compound	space group	method	result	expt.
4H-Cu	P63/mmc	DFT (r2SCAN)	colour parameter L* 87; CIELAB a* -1; CIELAB b* 6; C* 6	-
La$_3$Mg$_3$Al$_8$	Immm	DFT (r2SCAN)	electronic density of states at the Fermi level N(E$_F$) 0.41 per eV per atom	-
CsGeH	P2$_1$/m	r2SCAN+rVV10	occupation n_5p per Cs atom 5.9; Cs 5p-band center vs. VBM (occupied states) -10.00 eV; occupation n_4s per Ge atom 1.5; Ge 4s-band center vs. VBM (occupied states) -7.81 eV; occupation n_4p per Ge atom 3.0; Ge 4p-band center vs. VBM (occupied states) -2.39 eV	-
Hf$_2$TiAgC	P4/mmm	DFT (r2SCAN)	Hf 5d partial density of states at the Fermi level per eV per Hf atom 0.48; Ti 3d partial density of states at the Fermi level per eV per Ti atom 0.76; Ag 4d partial density of states at the Fermi level per eV per Ag atom 0.12; C 2p partial density of states at the Fermi level per eV per C atom 0.060	-
MnCoNiGa	F-43m	DFT (r2SCAN)	bulk modulus B$_0$ 180 GPa	-
LaRh$_2$GaSb	P4/nmm	DFT (r2SCAN)	maximum ρλ over the transport axes 22.6 ×10⁻¹⁶ Ω m²	-
Ba$_2$InAsS$_5$	Cmc2$_1$	r2SCAN+SOC	r²SCAN energy gap with spin-orbit interaction 1.54 eV	-
KBiHgBr6	P312	r2SCAN+rVV10 shifted to the HSE06 gap	n$_∞$ 2.02; electronic dielectric constant 4.09; index of refraction at 589 nm 2.11; long-wavelength birefringence 0.028; optical birefringence at 589 nm 0.034; V$_d$ 16	-
YSc3Rh4	R-3m	DFT (r2SCAN)	bare Drude plasma energy 4.75 eV; position of the lowest plasmon resonance 11.13 eV; −ε′/ε″ (633 nm) 0.43; fraction of incident sunlight absorbed by an opaque specimen 41 %; visible transmittance T$_{vis}$ at a film thickness of 10 nm 45 %; hyperbolic spectral bandwidth Δ(ħω) 0.00 eV	-
TaFe2Ni	P4/mmm	DFT (r2SCAN)	computed E$_g$^SOC 0.00 eV	-
LaRhSe	P3m1	DFT (r2SCAN)	11 component of the elastic stiffness tensor in Voigt notation 173 GPa; 12 component of the elastic stiffness tensor in Voigt notation 136 GPa; 13 component of the elastic stiffness tensor in Voigt notation 58.2 GPa; 33 component of the elastic stiffness tensor in Voigt notation 150 GPa; 44 component of the elastic stiffness tensor in Voigt notation 38.9 GPa; 14 component of the elastic stiffness tensor in Voigt notation -0.2 GPa	-
Zn2Si2As3P	C2	DFT (r2SCAN)	11 component of the elastic stiffness tensor in Voigt notation 149 GPa; 12 component of the elastic stiffness tensor in Voigt notation 57.5 GPa; 13 component of the elastic stiffness tensor in Voigt notation 37.8 GPa; 22 component of the elastic stiffness tensor in Voigt notation 129 GPa; 23 component of the elastic stiffness tensor in Voigt notation 55.8 GPa; 33 component of the elastic stiffness tensor in Voigt notation 149 GPa	-
LaCoAg	Pmma	r2SCAN+SOC	Co orbital moment for magnetization along the b axis 0.064 μB; Co orbital moment for magnetization along the c axis 0.065 μB	-
Ca$_2$Mo$_3$As$_3$	P-6m2	DFT (r2SCAN)	modulus of elasticity in shear 35.5 GPa; elastic modulus 92.6 GPa; Poisson's ratio ν 0.30; density ρ 5.87 g/cm^3; bulk modulus under hydrostatic loading 75.9 GPa; universal anisotropy factor A$_U$ 1.9	-
CsFe$_2$Cl$_6$	C2	r2SCAN+U+rVV10	mean Bader basin volume V$_{Bader}$ of Cs 38.8 Å³; mean Bader basin volume V$_{Bader}$ of Fe 12.5 Å³; mean Bader basin volume V$_{Bader}$ of Cl 33.8 Å³	-
Eu2(HPO3)3	P-1	DFT (r2SCAN)	E$_f$ -2.27 eV/atom	-
Ni$_2$FeSe$_3$	P2$_1$/m	r2SCAN+rVV10	iron site moment 3.12 μB	-
C6H6Cl2FeN2S2	C2/c	hybrid DFT (HSE06)	computed direct gap E$_g$^dir 3.00 eV	-
MoRh$_2$Pt$_6$	P4$_2$/mnm	DFT (r2SCAN)	mean Bader basin volume V$_{Bader}$ of Mo 11.7 Å³; mean Bader basin volume V$_{Bader}$ of Rh 13.6 Å³; mean Bader basin volume V$_{Bader}$ of Pt 15.8 Å³	-
MgHf$_2$Rh$_4$Sn	R-3m	DFT (r2SCAN)	volume magnetization μ$_{0M}$ 0.082 T; P(E$_F$) -6 %	-
TiIrO$_4$	Cmmm	DFT (r2SCAN)	Bader partial charge averaged over Ti sites 2.34 e; Bader partial charge averaged over Ir sites 1.88 e; Bader partial charge averaged over O sites -1.05 e	-
LaPdGa2	Cmmm	DFT (r2SCAN)	bare Drude plasma energy 4.42 eV; lowest principal unscreened plasma frequency 2.48 eV; position of the lowest plasmon resonance 12.89 eV; −ε′/ε″ (633 nm) 0.28; fraction of incident sunlight absorbed by an opaque specimen 41 %; visible transmittance T$_{vis}$ at a film thickness of 10 nm 34 %	-
Li3CrV4O8	C2/m	hybrid DFT (HSE06)	computed band gap E$_g$ 0.82 eV	-
BTe	R-3m	hybrid DFT (HSE06)	computed direct gap E$_g$^dir 3.29 eV; computed E$_g$^SOC 1.91 eV; computed minimum direct band gap with spin-orbit coupling 3.11 eV	-
Li2MnNpO6	P1	r2SCAN+U	energy above hull (E$_{hull}$) 141 meV atom⁻¹; density ρ 6.10 g/cm^3	-
Mg$_5$ZrPd$_6$	Immm	DFT (r2SCAN)	interband contribution to ε$_2$ at 3 eV 8.4; interband contribution to ε$_2$ at 5 eV 5.1	-
LaYCo$_2$Si$_4$	Amm2	DFT (r2SCAN)	modulus of elasticity in shear 64.0 GPa; elastic modulus 163 GPa; Poisson's ratio ν 0.27; density ρ 5.59 g/cm^3; bulk modulus under hydrostatic loading 119 GPa; universal anisotropy factor A$_U$ 0.21	-
AuNbF$_{10}$	P-1	r2SCAN+rVV10	45 component of the elastic stiffness tensor in Voigt notation 0.9 GPa; 46 component of the elastic stiffness tensor in Voigt notation 1.2 GPa; 56 component of the elastic stiffness tensor in Voigt notation -2.3 GPa	-
YScTa$_2$Ge$_2$	P4mm	DFT (r2SCAN)	net spin moment 0.21 μ_B/atom	-
cadmium selenide	R3m	hybrid DFT (HSE06)	computed direct gap E$_g$^dir 1.56 eV; computed E$_g$^SOC 1.43 eV; computed minimum direct band gap with spin-orbit coupling 1.43 eV	CdSe (P63mc): band gap 1.8 eV (0 K); CdSe (α, P63mc): band gap 1.74 eV (298 K)
CsYAs$_2$S$_7$	C2	r2SCAN+rVV10 shifted to the HSE06 gap	computed onset energy in excess of the band gap E$_g$ 0.30 eV; photon energy at which the direct absorption coefficient reaches 10 μm⁻¹ 3.28 eV; linear absorption coefficient (direct transitions, 589 nm) 0.00 per μm; ideal solar cell efficiency for a 0.5 μm thick absorber with direct absorption only 5.4 %	-
Y$_4$BiTe$_2$Se	P2/m	r2SCAN+rVV10	wavelength at the reflectance minimum 510 nm; minimum reflectance of the dip 25 %	-